First-principles data

When In1 Mg1 Ru1 Zr1 (P4mm) (under uniaxial strain of +3% in the [110] direction, other dimensions fixed) is calculated with GGA-PBEsol, the density of states within about 0.2 eV of the Fermi level is 0.488 states/eV per atom, the mean Fermi velocity is 4.275 10⁵ m/s, the energy relative to the unstrained cell is 8.871 meV/atom and the uniaxial stress, positive in tension is 4.982 GPa.
We ran AM05 on ordered RbCl₀.₅Br₀.₅ (P4mm) and found that its theoretical smallest direct gap is 4.175 eV.